PdNi3GeSi3 (R3) by OFR2 => electronic density of states near the Fermi level (within about 0.4 eV) 0.399 states/eV per atom
In5Al (Fmmm), Ga substituting for Al, 1 in 4 by DFT (PBEsol) => electronic density of states near the Fermi level (within about 0.4 eV) 0.429 states/eV per atom
Ti2ZrMoSe8 (C2/m, monoclinic) by HSEsol => calculated band gap 0.0 eV
HfTiCu3 (P4/nmm), (100) surface, 9.5 Å film by DFT (PBEsol) => surface formation energy 2.3 J m⁻²
MgTaGe, thin film exposing the (001) face, about 14 Å thick (on the ordered crystal's own axes), with Cd for the outermost Mg by r2SCAN meta-GGA => electronic density of states near the Fermi level (within about 0.2 eV) 0.543 states/eV per atom
NiBiSe (P213, cubic), (0 0 1) surface, 9.2 Å film by DFT-LDA => electron work function 4.5 eV
Ti3Mn8Al (P3m1, trigonal), point defect Zr(Ti) (next to 3 Al, 12 Mn and 1 Ti), 1 in 9 by r²SCAN+SOC => electronic density of states near the Fermi level (within about 0.4 eV) 1.053 states/eV per atom
YAlO3 perovskite, point defect Pd(Al), 1 in 8 by HISS (remark: doubtful) => calculated width of the largest electronic gap close to E_F 3.324 eV